First-principles data

## Hf diffusion along the coincidence interface of Rh(111) with Ti-terminated TiN(111), matched at 16:13 surface cells, rotated by 13.9°, TiN strained by -0.4% and -0.4%
DFT (PBEsol) results
remark: the same calculation in r2SCAN missed its lab check; an idealized interface; metastable, as the host can rebuild around the defect
energy of the pair of substitutional Hf and a vacancy on Rh sites above the most stable state of Hf there: 1.50 eV